{"formula": "cesium vanadium iodide Cs2VI6", "sg": "R-3m", "xc": "r²SCAN+U+rVV10", "largest local spin moment inside an integration sphere [μ_B]": 1.97}
{"formula": "NbVO4", "sg": "C2/m", "xc": "r²SCAN+U", "largest local spin moment inside an integration sphere [μ_B]": 1.47}
{"formula": "chromium tin selenide CrSnSe4", "sg": "C2/m", "xc": "r²SCAN+rVV10", "largest local spin moment inside an integration sphere [μ_B]": 2.77}
{"formula": "Cs2NpO2S2", "sg": "C2/m", "xc": "r²SCAN+rVV10", "largest local spin moment inside an integration sphere [μ_B]": 0.93}
{"formula": "Sr6Co(CN2)2N3", "sg": "P2_12_12", "xc": "r²SCAN", "largest local spin moment inside an integration sphere [μ_B]": 1.59, "ΔE (lowest non-altermagnetic order minus lowest altermagnetic order) [meV per magnetic atom]": -8.3}
{"formula": "CuMgP2O7", "sg": "P2_1/c", "xc": "r²SCAN+U", "largest local spin moment inside an integration sphere [μ_B]": 0.76, "ΔE (lowest non-altermagnetic order minus lowest altermagnetic order) [meV per magnetic atom]": -0.2}
{"formula": "Ti5CrSb2", "sg": "I4/mcm", "xc": "r²SCAN", "largest local spin moment inside an integration sphere [μ_B]": 2.09}
{"formula": "IrH2Br6", "sg": "C2/c", "xc": "r²SCAN+rVV10", "largest local spin moment inside an integration sphere [μ_B]": 0.44}
{"formula": "MnPd8As2", "sg": "Cm", "xc": "r²SCAN", "largest local spin moment inside an integration sphere [μ_B]": 4.24}
{"formula": "Cs3Cm(PO4)2", "sg": "P-3m1", "xc": "r²SCAN", "largest local spin moment inside an integration sphere [μ_B]": 6.42}